DFT results

Within PET-OMat-S (machine-learned potential), Cd6SeS2Te3 (P31m) is found to have a shear modulus (Hill average) of 13.31 GPa, a Young's modulus (Hill average) of 36.00 GPa, a highest zone-centre vibration of the computed cell of 245.4 cm⁻¹, an energy of mixing from Cd2STe and Cd2SeTe in the P3m1 structure of -0.982 meV/atom, a Poisson's ratio (Hill average) of 0.352 and a longitudinal speed of sound in a polycrystal of 3.335 km/s.
Within PBE+D3, GeSiO4 (Pmmm) is found to have a shear modulus (Hill average) of 153.9 GPa and a Young's modulus (Hill average) of 378.5 GPa.
Within EAM (force field), Cu<sub>2</sub>NiCo (Cm, monoclinic) is found to have a shear modulus (Hill average) of 67.52 GPa, a Young's modulus (Hill average) of 174.6 GPa and a Poisson's ratio (Hill average) of 0.293.
Within r2SCAN meta-GGA, CdAsP (I2<sub>1</sub>2<sub>1</sub>2<sub>1</sub>, orthorhombic) is found to have a shear modulus (Hill average) of 25.19 GPa, a Young's modulus (Hill average) of 64.25 GPa, an energy of mixing from CdAs2 and CdP2 in the I4122 structure of 19.99 meV/atom, a Poisson's ratio (Hill average) of 0.275, a longitudinal speed of sound in a polycrystal of 4.005 km/s and a transverse speed of sound in a polycrystal of 2.231 km/s.
ordered InTe<sub>0.5</sub>Se<sub>0.5</sub> (P3m1, trigonal) was studied in SevenNet-0+D3(BJ) (machine-learned potential), where its shear modulus (Hill average) equals 7.52 GPa, its Young's modulus (Hill average) equals 20.74 GPa, its elastic constant C11 equals 52.35 GPa, its elastic constant C12 equals 24.48 GPa, its elastic constant C13 equals 15.40 GPa and its elastic constant C33 equals 45.41 GPa.
Within PET-OMat-S (machine-learned potential), ordered Cd<sub>0.25</sub>Mg<sub>0.25</sub>Zn<sub>0.5</sub>Se (P-42m, tetragonal) is found to have a shear modulus (Hill average) of 21.35 GPa, a Young's modulus (Hill average) of 56.05 GPa, a highest zone-centre vibration of the computed cell of 283.4 cm⁻¹, an energy of mixing from CdZn3Se4 and CdMg3Se4 in the P-43m structure of 4.743 meV/atom, a Poisson's ratio (Hill average) of 0.312 and a longitudinal speed of sound in a polycrystal of 4.094 km/s.
Within PET-OMAD-S (machine-learned potential), ordered Mg<sub>0.3</sub>Cd<sub>0.5</sub>Hg<sub>0.2</sub>S<sub>0.2</sub>Se<sub>0.8</sub> (Pm, monoclinic) is found to have a shear modulus (Hill average) of 13.75 GPa, a Young's modulus (Hill average) of 37.83 GPa, a highest zone-centre vibration of the computed cell of 339.1 cm⁻¹, an energy of mixing from Cd4HgSSe4 and Mg4HgSSe4 in the R3m structure of 5.630 meV/atom, a Poisson's ratio (Hill average) of 0.376 and a longitudinal speed of sound in a polycrystal of 3.596 km/s.
Li4ZnCdCl8 (F-43m) was studied in DFT (PBEsol), where its shear modulus (Hill average) equals 12.79 GPa, its Young's modulus (Hill average) equals 34.20 GPa, its highest zone-centre vibration of the computed cell equals 369.4 cm⁻¹, its energy of mixing from Li2ZnCl4 and Li2CdCl4 in the I41/amd structure equals 3.748 meV/atom, its Poisson's ratio (Hill average) equals 0.337 and its longitudinal speed of sound in a polycrystal equals 4.258 km/s.
ordered HgTe<sub>0.25</sub>S<sub>0.75</sub> (P-43m, cubic) was studied in DFT (PBEsol) (remark: doubtful), where its shear modulus (Hill average) equals 11.87 GPa, its Young's modulus (Hill average) equals 33.19 GPa, its Poisson's ratio (Hill average) equals 0.398, its longitudinal speed of sound in a polycrystal equals 3.015 km/s, its transverse speed of sound in a polycrystal equals 1.242 km/s and its elastic Debye temperature equals 138.3 K.
Within PET-MAD-S 1.6 (machine-learned potential), AlGaNP (R3m, rhombohedral) is found to have a shear modulus (Hill average) of 54.01 GPa, a Young's modulus (Hill average) of 136.9 GPa, an elastic constant C11 of 162.4 GPa, an elastic constant C12 of 55.99 GPa, an elastic constant C13 of 51.30 GPa and an elastic constant C33 of 257.6 GPa.
ordered Pt<sub>5</sub>CdAs<sub>0.5</sub>P<sub>0.5</sub> (I4/mmm, tetragonal) was studied in PET-OMat-S (machine-learned potential), where its shear modulus (Hill average) equals 51.15 GPa, its Young's modulus (Hill average) equals 140.5 GPa, its highest zone-centre vibration of the computed cell equals 287.2 cm⁻¹, its energy of mixing from Pt5CdAs and Pt5CdP in the P4/mmm structure equals 3.604 meV/atom, its Poisson's ratio (Hill average) equals 0.373 and its longitudinal speed of sound in a polycrystal equals 3.921 km/s.
SnAlCu<sub>6</sub> (Pmm2, orthorhombic) was studied in PET-MAD-S 1.6 (machine-learned potential), where its shear modulus (Hill average) equals 51.01 GPa, its Young's modulus (Hill average) equals 134.2 GPa, its highest zone-centre vibration of the computed cell equals 292.1 cm⁻¹ and its energy of mixing from Cu3Sn and Cu3Al in the Pmmn structure equals 13.51 meV/atom.